Simulation summary

r2SCAN+rVV10 gives w-GaN:Sc with Sc at 41.7% of cation sites ((0001) film, εxx = εyy = -1%, single SQS cell (Ga28Sc20N48), single ferroelectric domain) (remark: not checked against measurements) a piezoelectric constant e33 of 1.59 C m⁻², a piezoelectric constant e31 of -0.60 C m⁻², a piezoelectric constant e15 of -0.30 C m⁻² and a thin-film piezoelectric stress constant e31,f (clamped) of -1.52 C m⁻².

r2SCAN+rVV10 gives w-GaN:Lu with Lu at 16.7% of cation sites ((0001) film, εxx = εyy = +1%, single SQS cell (Ga40Lu8N48), single ferroelectric domain) (remark: not checked against measurements) a piezoelectric constant e33 of 1.49 C m⁻², a piezoelectric constant e31 of -0.47 C m⁻², a piezoelectric constant e15 of -0.24 C m⁻² and a thin-film piezoelectric stress constant e31,f (clamped) of -1.06 C m⁻².

LDA gives Pca2₁ ZrO2 with Ba on 3.12% and Nb on 6.25% of the cation sites (stress-free, one Zr29Nb2BaO64 SQS, monodomain, 1 = long axis, 3 = polarization direction with fluorite as the nonpolar reference) (remark: not checked against measurements) a piezoelectric constant e33 of -1.90 C m⁻², a piezoelectric constant e31 of -1.52 C m⁻², a piezoelectric constant e32 of -1.81 C m⁻², a piezoelectric constant e15 of -0.17 C m⁻² and a piezoelectric constant e24 of 0.87 C m⁻².

r2SCAN+rVV10 predicts that w-AlN:La with La at 16.7% of cation sites (fully relaxed, single Al40La8N48 SQS, single domain) (remark: not checked against measurements) has a piezoelectric constant e33 of 1.17 C m⁻², a piezoelectric constant e31 of -0.59 C m⁻², a piezoelectric constant e15 of -0.57 C m⁻² and a thin-film piezoelectric stress constant e31,f (clamped) of -0.98 C m⁻².

LDA gives wurtzite-phase Al0.67Sc0.33N in which phosphorus occupies 4.17% of the anion positions (fully relaxed, single Al32Sc16P2N46 SQS, single domain) (remark: not checked against measurements) a piezoelectric constant e33 of 2.35 C m⁻², a piezoelectric constant e31 of -0.69 C m⁻², a piezoelectric constant e15 of -0.27 C m⁻² and a thin-film piezoelectric stress constant e31,f (clamped) of -2.06 C m⁻².

PBEsol predicts that w-GaN:Gd with Gd at 41.7% of cation sites (fully relaxed, single Ga28Gd20N48 SQS, single domain) (remark: not checked against measurements) has a piezoelectric constant e33 of 1.68 C m⁻², a piezoelectric constant e31 of -0.59 C m⁻², a piezoelectric constant e15 of -0.35 C m⁻² and a thin-film piezoelectric stress constant e31,f (clamped) of -1.58 C m⁻².

LDA gives wurtzite AlN co-doped with Li (2.08% of cation sites) and Hf (4.17% of cation sites) (fully relaxed, single Al45Hf2LiN48 SQS, single domain) (remark: not checked against measurements) a piezoelectric constant e33 of 1.88 C m⁻², a piezoelectric constant e31 of -0.70 C m⁻², a piezoelectric constant e15 of -0.35 C m⁻² and a thin-film piezoelectric stress constant e31,f (clamped) of -1.38 C m⁻².

PBEsol predicts that polar o-phase (Pca21) ZrO2 containing uncompensated O vacancies at a site concentration of 3.12% (zero external stress, Zr32O62 periodic cell, one domain, index 1 for the long axis and 3 for the polar axis, pointing along P relative to fluorite) (remark: not checked against measurements) has a piezoelectric constant e33 of -1.91 C m⁻², a piezoelectric constant e31 of -1.37 C m⁻², a piezoelectric constant e32 of -1.72 C m⁻², a piezoelectric constant e15 of -0.23 C m⁻² and a piezoelectric constant e24 of 0.76 C m⁻².

PBEsol gives polar o-Hf0.5Zr0.5O2 with 6.25% of the cations replaced by Y and 1.56% of the O sites left vacant as compensation (biaxially strained (+2%) (111) film, one Hf15Zr15Y2O63 special quasi-random supercell, monodomain state, direction 1 the long axis and direction 3 the polar axis, with P measured from fluorite) (remark: not checked against measurements) a piezoelectric constant e33 of -1.23 C m⁻², a piezoelectric constant e31 of -2.05 C m⁻², a piezoelectric constant e32 of -1.77 C m⁻², a piezoelectric constant e15 of -0.32 C m⁻² and a piezoelectric constant e24 of 0.76 C m⁻².

r2SCAN+rVV10 gives polar orthorhombic (Pca21) ZrO2 with Sc on 6.25% of the cation sites and compensating vacancies on 1.56% of the O sites ((001) film at -1% biaxial strain, one quasi-random Zr30Sc2O63 cell, single domain, axis 1 the long one and 3 along the polarization as counted from fluorite) (remark: not checked against measurements) a piezoelectric constant e33 of -1.11 C m⁻², a piezoelectric constant e31 of -0.90 C m⁻², a piezoelectric constant e32 of -1.75 C m⁻², a piezoelectric constant e15 of -0.10 C m⁻² and a piezoelectric constant e24 of 0.78 C m⁻².

PBEsol gives Pca2₁ Hf0.5Zr0.5O2 with Al on 12.5% and Nb on 12.5% of the cation sites (stress-free, one Hf12Zr12Al4Nb4O64 SQS, monodomain, 1 = long axis, 3 = polarization direction with fluorite as the nonpolar reference) (remark: not checked against measurements; functionals disagree widely) a piezoelectric constant e33 of -1.97 C m⁻².

r2SCAN+rVV10 gives wurtzite Al0.67Sc0.33N with Be on 2.08% of the cation sites and O on 2.08% of the anion sites (stress-free, one quasi-random Al31Sc16BeN47O cell, single domain) (remark: not checked against measurements) a piezoelectric constant e33 of 2.58 C m⁻², a piezoelectric constant e31 of -0.70 C m⁻², a piezoelectric constant e15 of -0.22 C m⁻² and a thin-film piezoelectric stress constant e31,f (clamped) of -2.32 C m⁻².

r2SCAN predicts that w-AlN:In with In at 33.3% of cation sites (fully relaxed, single Al32In16N48 SQS, single domain) (remark: not checked against measurements) has a piezoelectric constant e33 of 1.26 C m⁻², a piezoelectric constant e31 of -0.57 C m⁻², a piezoelectric constant e15 of -0.37 C m⁻² and a thin-film piezoelectric stress constant e31,f (clamped) of -0.96 C m⁻².

LDA predicts that Pca2₁ HfO2 with Mg on 6.25% and Ta on 12.5% of the cation sites (stress-free, one Hf26Ta4Mg2O64 SQS, monodomain, 1 = long axis, 3 = polarization direction with fluorite as the nonpolar reference) (remark: not checked against measurements) has a piezoelectric constant e33 of -1.51 C m⁻², a piezoelectric constant e31 of -1.56 C m⁻², a piezoelectric constant e32 of -1.43 C m⁻², a piezoelectric constant e15 of -0.18 C m⁻² and a piezoelectric constant e24 of 0.69 C m⁻².

LDA predicts that w-AlN:Sc with Sc at 41.7% of cation sites, filling adjacent (0001) cation layers successively (monodomain state, Al28Sc20N48 cell at its equilibrium lattice parameters) has a piezoelectric constant e33 of 1.97 C m⁻², a piezoelectric constant e31 of -0.59 C m⁻², a piezoelectric constant e15 of -0.35 C m⁻² and a thin-film piezoelectric stress constant e31,f (clamped) of -1.82 C m⁻².

PBEsol gives polar orthorhombic (Pca21) ZrO2 with Y on 3.12% of the cation sites and V on 3.12% of the cation sites (stress-free, one quasi-random Zr30YVO64 cell, single domain, axis 1 the long one and 3 along the polarization as counted from fluorite) (remark: not checked against measurements) a piezoelectric constant e33 of -1.72 C m⁻², a piezoelectric constant e31 of -2.20 C m⁻², a piezoelectric constant e32 of -2.05 C m⁻², a piezoelectric constant e15 of -0.39 C m⁻² and a piezoelectric constant e24 of 0.78 C m⁻².